Simulation summary

The (010) surface of Sr3As4 in Fdd2 (4.4 Å film) was studied in PBE+D3(BJ), where its ionisation energy equals 3.40 eV.